GGA-PBEsol predicts that K4Nb6O17 [Pna21] (remark: without LO-TO splitting) has a top zone-centre optical mode of 902 cm-1.